{"compound": "SrCaPdAg", "space_group": "Amm2", "method": "r2SCAN", "states at the Fermi level [per eV per atom]": 0.44}
{"compound": "BaZr4S8", "space_group": "R-3m", "method": "r²SCAN+rVV10", "states at the Fermi level [per eV per atom]": 0.37}
{"compound": "BaCa2Mg3", "space_group": "P4/mmm", "method": "r2SCAN", "states at the Fermi level [per eV per atom]": 0.95}
{"compound": "MgMn2Te4", "space_group": "Fd-3m", "method": "r²SCAN+rVV10", "states at the Fermi level [per eV per atom]": 0.40}
{"compound": "Mg6Ag5Sn", "space_group": "Immm", "method": "r2SCAN", "states at the Fermi level [per eV per atom]": 0.26}
{"compound": "Al2Ge2Sr", "space_group": "Pnma", "method": "r2SCAN", "states at the Fermi level [per eV per atom]": 0.041}
{"compound": "Cu6Gd", "space_group": "Pnma", "method": "r2SCAN", "states at the Fermi level [per eV per atom]": 0.39}
{"compound": "Sc2Pt2Si3", "space_group": "Cmcm", "method": "r2SCAN", "states at the Fermi level [per eV per atom]": 0.37}